Calculated properties

| Formula | Symmetry | Method | Result |
|---|---|---|---|
| Rb2K2Ag2AsP | Pm, monoclinic | HSE06 | mean distance from P to its 2 nearest neighbours 2.451 Å; mean distance from As to its 2 nearest neighbours 2.549 Å |
| Ba2ZnAsP | Ima2, orthorhombic | HSE06 | mean distance from P to its 2 nearest neighbours 2.515 Å |
| B2Al2NAsP2 | C2, monoclinic | HSE06 | mean distance from P to its 2 nearest neighbours 2.008 Å; mean distance from As to its 2 nearest neighbours 2.150 Å |